wurtzite AlN (P63mc), Mg on Al's site next to interstitial H, charge +1, spin 1/2, about Cs symmetry, nucleus: N with 3 Al at 1.85 to 1.88 Å and 1 Mg at 1.98 Å, 3.29 Å from the atom with the most spin, mean of 2 alike / r2SCAN on HSE06 geometries (remark: in a test radical the isotropic part was over 25% off the all-electron value) / a_iso(¹⁴N): 3.87 MHz / dipolar hyperfine coupling T of ¹⁴N (A∥ = A_iso + 2T): 3.65 MHz